DFT results

| crystal | symmetry | theory | result |
|---|---|---|---|
| TiNbNi<sub>2</sub> | No. 123 | r2SCAN meta-GGA | DOS at the Fermi level 0.81 per eV per atom |
| Ca3Pd8Pt | R-3m | r2SCAN meta-GGA | Bader partial charge averaged over Ca sites 1.42 e; Bader partial charge averaged over Pd sites -0.42 e; Bader partial charge averaged over Pt sites -0.87 e |